First-principles data

SiTeO₄ in Cmmm, no. 65 / SevenNet-l3i5 (machine-learned potential) / ΔHf -1.5 eV/atom